- gaseous MnCp(CO)(OH2), name: aqua(carbonyl)(cyclopentadienyl)manganese: r²SCAN-D4//ωB97X-D3(BJ) (remark: a ground state's spin is unsure) electronic energy difference (triplet minus quintet) -0.25 eV